Crystal, Space group, Theory, Result
Ti4CAs2, #55, r2SCAN meta-GGA, bulk modulus 133 GPa
Ca-Pd-Ag-Zn compound CaPdAgZn, #160, r2SCAN meta-GGA, mean atomic volume 20.7 Å3/atom